First-principles data

[r²SCAN+rVV10] isolated Na adatom on Cu(100): shortest interatomic distance to Cu at the equilibrium adsorption site (lowest in energy) = 2.94 Å, adatom height at the lowest-energy site, relative to the outermost atom of the clean surface = 2.33 Å, Bader charge in the most favourable adsorption site = 0.82 e, absolute value of the Hirshfeld-projected spin moment on the adatom, most stable site = 0.00 μ_B